Computed values

Formula, System, Functional, Remark, Result
surface reaction Ta(NH₂)I₂(a) → Ta(NH)I₂(a) + H(a) on the N termination of ε-TaN(101̄1), -, harmonic transition-state theory on rev-vdW-DF2, this method missed its lab check on barriers, "200 °C forward rate constant, log10(k/s⁻¹) 7.6; 300 °C forward rate constant, log10(k/s⁻¹) 8.5; 400 °C forward rate constant, log10(k/s⁻¹) 9.1; log₁₀(k_−1/s⁻¹), reverse step, per site with θ = 1 for each reacting adsorbate, T = 300 °C -5.0"
bare m-ZrO₂(1̄11) with adsorbed H₂O₂, "coverage 0.75 per nm², intact", rev-vdW-DF2//r2SCAN+rVV10, "at best metastable, as a reacted form is lower in r2SCAN+rVV10", adsorption energy E_ads (negative = exothermic) -1.33 eV
reaction Al(N(CH3)2)2(EtCp)* → Al(N(CH3)2)2* + (EtCp)* on Al/Ir-terminated IrAl(110), -, rev-vdW-DF2, -, "transition-state Al–C bond length for the bond being broken 3.07 angstrom; transition-state imaginary-mode wavenumber with immobile slab atoms, sign dropped 133 cm^-1; q_Bader(ads) at the TS 0.17 e; ZPE correction to the forward barrier -0.06 eV"
amorphous InGaZnO4 of low density (5.24 g/cm³), "Zn atom (with a share of the trapped electrons; neighbours O at 1.89 and 1.95 Å; nearest metal Zn at 2.56 Å; 1.77 Å from the defect) at an O vacancy holding one H (charge -1; as H on metal; the missing O was bonded to 1 In and 2 Zn; nearest metals In at 1.7 Å, Zn at 1.8 Å, Zn at 1.9 Å, Zn at 2.5 Å and Zn at 3.2 Å)", LAK ΔSCF on r2SCAN geometries, "not checked against measurements; a learned potential made the glass; metals trap two of the electrons, and in HSE06 such forms are almost never as stable as charge +1; without the cell's charged background, about 0.2 eV higher per unit of positive charge", Zn 2p core-level binding energy shift relative to the Zn average in the defect-free film 0.11 eV
single W atom on free-standing monolayer 1H-MoSe₂ with one Se of the top layer substituted by O, at the transition state for passing through, r2SCAN+rVV10, the top is a crossing of two electronic states, deformation energy of the sheet 0.80 eV
solid Sn(C6H11S)4 (C6H11S has SMILES [S-]C1CCCCC1), "molecular crystal, space group P42/n, 2 formula units per primitive cell", rev-vdW-DF2, this method missed its lab check on differences between like compounds; this functional's sublimation energies depend on the pseudopotentials, static sublimation energy without vibrational contributions 184.8 kJ/mol; molar sublimation enthalpy Δ_subH_m(298 K) 183.2 kJ/mol; crystal dissociation energy into unrelaxed monomers 192.7 kJ/mol; negative of the intramolecular strain energy in the crystal -7.9 kJ/mol
the gas-phase dissociative electron attachment e⁻ + Ga(NHMe) → Ga + NHMe⁻, -, ωB97M-V//ωB97X-D3(BJ), not checked against measurements, thermochemical onset at 0 K 2.92 eV
the reaction HF* + O* → OH* + F* on W(110), -, optB88-vdW//rev-vdW-DF2, the same calculation in rev-vdW-DF2 missed its lab check, activation energy relative to the separately adsorbed reactants 0.00 eV